We ran HSE06 on r2SCAN geometries on an O atom (neighbours Zn at 1.98 Å (which has 4 O), In at 2.04 Å (5 O), Zn at 2.10 Å (4 O), Zn at 2.11 Å (4 O); 2.33 Å from the defect) at interstitial H (charge 0; as H on metal; nearest metals Zn at 1.7 Å, Ga at 2.4 Å, Zn at 2.5 Å, Ga at 2.8 Å and In at 3.0 Å) in a-InGaZnO4 model prepared by cooling at 270 K/ps (remark: a learned potential made the glass; the structure isn't a minimum in HSE06; this form is never the stable one in HSE06) and found that its l = 0 component of the spin population in the atom's PAW augmentation sphere is 0.006 electrons and its p contribution to the atom's net spin in its projector augmented-wave (PAW) sphere is 0.117 electrons.
When an H atom (no metal; nearest O at 2.12 and 2.59 Å) with the most spin in its sphere at interstitial H (charge 0; as unbonded H; nearest metals Ga at 2.2 Å, Ga at 2.9 Å, Ga at 3.0 Å, Ga at 3.1 Å and Ga at 3.1 Å) in amorphous ternary oxide containing indium and gallium in a mole ratio of 1 to 5 is calculated with HSE06 on r2SCAN geometries (remark: a learned potential made the glass; this form is never the stable one in HSE06), the l = 0 component of the spin population in the atom's PAW augmentation sphere is 0.335 electrons.
We ran HSE06 on r2SCAN geometries on an In atom (neighbours O at 2.08, 2.11, 2.12 and 2.18 Å; nearest metal Zn at 2.96 Å; 2.19 Å from the defect) with the most spin in its sphere at an O vacancy holding one H (charge 0; as H on metal; the missing O was bonded to 1 In, 1 Ga and 1 Zn; nearest metals Zn at 1.9 Å, Ga at 1.9 Å, In at 2.2 Å, Ga at 3.3 Å and Ga at 3.8 Å) in In-Ga-Zn oxide (amorphous, 3:2:1 metal atomic ratio) (remark: a learned potential made the glass; this form is never the stable one in HSE06) and found that its l = 0 component of the spin population in the atom's PAW augmentation sphere is 0.081 electrons, its p contribution to the atom's net spin in its projector augmented-wave (PAW) sphere is 0.058 electrons and its net spin of d character in the atom's projector augmented-wave sphere is 0.011 electrons.
We ran HSE06 on r2SCAN geometries on an O atom (neighbours Ga at 1.83 Å (which has 4 O), Ga at 1.87 Å (3 O), Zn at 2.04 Å (4 O); 3.02 Å from the defect) at an O vacancy (charge +1; the missing O was bonded to 3 Ga; nearest metals Ga at 1.9 Å, Ga at 2.3 Å, Zn at 2.8 Å, Ga at 3.0 Å and Zn at 3.4 Å) in amorphous Ga-Zn oxide (Ga:Zn = 1:1) (remark: a learned potential made the glass; this form is never the stable one in HSE06) and found that its l = 0 component of the spin population in the atom's PAW augmentation sphere is 0.010 electrons and its p contribution to the atom's net spin in its projector augmented-wave (PAW) sphere is 0.048 electrons.
When an O atom (neighbours Zn at 1.91 Å (which has 3 O), Zn at 1.95 Å (4 O), In at 2.12 Å (6 O); 2.74 Å from the defect) at interstitial H (charge 0; as H on metal; nearest metals Zn at 1.6 Å, Zn at 1.9 Å, In at 2.4 Å, Zn at 3.1 Å and Zn at 3.2 Å) in amorphous ternary oxide containing indium and zinc in a mole ratio of 1 to 1 is calculated with LAK on r2SCAN geometries (remark: a learned potential made the glass; the structure isn't a minimum in HSE06; this form is never the stable one in HSE06), the l = 0 component of the spin population in the atom's PAW augmentation sphere is 0.003 electrons and the p contribution to the atom's net spin in its projector augmented-wave (PAW) sphere is 0.109 electrons.
When an In atom (neighbours O at 2.08, 2.12, 2.15, 2.16 and 2.24 Å; nearest metal Zn at 3.17 Å; 2.75 Å from the defect) at interstitial H (charge 0; as H on metal; nearest metals Zn at 1.8 Å, In at 2.3 Å, In at 2.8 Å, Zn at 3.0 Å and Ga at 3.1 Å) in In-Ga-Zn oxide (amorphous, 3:1:2 metal atomic ratio) is calculated with HSE06 on r2SCAN geometries (remark: a learned potential made the glass; the structure isn't a minimum in HSE06; this form is never the stable one in HSE06), the l = 0 component of the spin population in the atom's PAW augmentation sphere is -0.003 electrons, the p contribution to the atom's net spin in its projector augmented-wave (PAW) sphere is -0.003 electrons and the net spin of d character in the atom's projector augmented-wave sphere is -0.001 electrons.
When an O atom (neighbours Ga at 1.83 Å (which has 4 O), Zn at 1.91 Å (2 O), Zn at 1.95 Å (4 O); 3.79 Å from the defect) at an O vacancy holding one H (charge 0; as H on metal; the missing O was bonded to 4 Zn; nearest metals Zn at 1.7 Å, Zn at 2.1 Å, Zn at 2.2 Å, Zn at 2.7 Å and Ga at 3.2 Å) in amorphous Ga-Zn oxide (Ga:Zn = 1:5) is calculated with DFT (r2SCAN) (remark: a learned potential made the glass; it may ionize in a larger cell; this form is never the stable one in HSE06), the l = 0 component of the spin population in the atom's PAW augmentation sphere is 0.008 electrons and the p contribution to the atom's net spin in its projector augmented-wave (PAW) sphere is 0.025 electrons.
We ran LAK on r2SCAN geometries on a Ga atom (neighbours O at 1.83, 1.84 and 1.91 Å; nearest metal Zn at 3.12 Å; 1.85 Å from the defect) with the most spin in its sphere at an O vacancy (charge +1; the missing O was bonded to 2 Ga and 1 Zn; nearest metals Ga at 1.8 Å, Zn at 2.0 Å, In at 2.5 Å, Ga at 3.0 Å and Zn at 3.2 Å) in amorphous In-Ga-Zn oxide (In:Ga:Zn = 2:3:1) (remark: a learned potential made the glass; it may ionize in a larger cell; this form is never the stable one in HSE06) and found that its l = 0 component of the spin population in the atom's PAW augmentation sphere is 0.110 electrons, its p contribution to the atom's net spin in its projector augmented-wave (PAW) sphere is 0.091 electrons and its net spin of d character in the atom's projector augmented-wave sphere is 0.005 electrons.
We ran LAK on r2SCAN geometries on an O atom (neighbours Zn at 1.97 Å (which has 3 O), In at 2.12 Å (5 O), Zn at 2.14 Å (5 O), Zn at 2.14 Å (4 O); 2.59 Å from the defect) at interstitial H (charge 0; as H on metal; nearest metals Zn at 1.7 Å, Zn at 1.7 Å, In at 3.0 Å, Ga at 3.3 Å and Zn at 3.7 Å) in In-Ga-Zn oxide (amorphous, 5:1:6 metal atomic ratio) (remark: a learned potential made the glass; the structure isn't a minimum in HSE06; this form is never the stable one in HSE06) and found that its l = 0 component of the spin population in the atom's PAW augmentation sphere is 0.005 electrons and its p contribution to the atom's net spin in its projector augmented-wave (PAW) sphere is 0.129 electrons.
We ran HSE06 on r2SCAN geometries on a Ga atom (neighbours O at 1.85, 1.87 and 1.88 Å; nearest metal In at 3.25 Å; 1.88 Å from the defect) with the most spin in its sphere at an O vacancy (charge +1; the missing O was bonded to 2 In and 1 Ga; nearest metals Ga at 1.9 Å, In at 2.2 Å, In at 2.6 Å, In at 3.5 Å and In at 3.7 Å) in In-Ga-Zn oxide (amorphous, 3:1:1 metal atomic ratio) (remark: a learned potential made the glass; it may ionize in a larger cell; this form is never the stable one in HSE06) and found that its l = 0 component of the spin population in the atom's PAW augmentation sphere is 0.125 electrons, its p contribution to the atom's net spin in its projector augmented-wave (PAW) sphere is 0.080 electrons and its net spin of d character in the atom's projector augmented-wave sphere is 0.006 electrons.
When an O atom (neighbours Ga at 1.86 Å (which has 4 O), Zn at 1.94 Å (4 O), Ga at 2.03 Å (4 O); 2.26 Å from the defect) at an O vacancy holding two H (charge +1; as one H on metal and a hydroxyl; the missing O was bonded to 3 Ga; nearest metals Ga at 1.8 Å, Ga at 1.9 Å, Ga at 2.3 Å, Zn at 2.8 Å and Ga at 3.0 Å) in amorphous Ga-Zn oxide (Ga:Zn = 5:1) is calculated with LAK on r2SCAN geometries (remark: a learned potential made the glass; this form is never the stable one in HSE06), the l = 0 component of the spin population in the atom's PAW augmentation sphere is 0.009 electrons and the p contribution to the atom's net spin in its projector augmented-wave (PAW) sphere is 0.071 electrons.
We ran LAK on r2SCAN geometries on an H atom (neighbours Zn at 1.66 Å (which has 3 O), Zn at 1.73 Å (3 O); nearest O at 2.52 and 2.53 Å) at interstitial H (charge 0; as H on metal; nearest metals Zn at 1.7 Å, Zn at 1.7 Å, Zn at 2.8 Å, Zn at 3.0 Å and Zn at 3.1 Å) in In-Ga-Zn oxide (amorphous, 1:3:6 metal atomic ratio) (remark: a learned potential made the glass; the structure isn't a minimum in HSE06; this form is never the stable one in HSE06) and found that its l = 0 component of the spin population in the atom's PAW augmentation sphere is 0.108 electrons.